We ran r2SCAN+D3(BJ) on Ca$_{5}$Ga in P4/mmm (remark: doubtful: it includes the strain energy of another functional's geometry) and found that its E$_{f}$ is -0.2 eV atom⁻¹.
When CsGaNH in P3m1 is calculated with r2SCAN meta-GGA (remark: doubtful), the effective mass of electrons is 0.46 mₑ.
When Hf$_{4}$AgZn in P4/mmm is calculated with DFT (PBEsol), the elastic constant C$_{33}$ is 151.3 GPa, the elastic constant C$_{44}$ is 87.00 GPa, the orientationally averaged unscreened plasma frequency is 3.293 eV, the intraband plasma frequency ω$_{p}$ (E ∥ ab) is 3.555 eV, the Drude plasma frequency for light polarized along c is 2.694 eV and the direction-averaged ρλ is 17.26 10⁻¹⁶ Ω m².
We ran DSH on Sn4AsI2Br3 in C2/m and found that its calculated bandgap energy is 1.0 eV.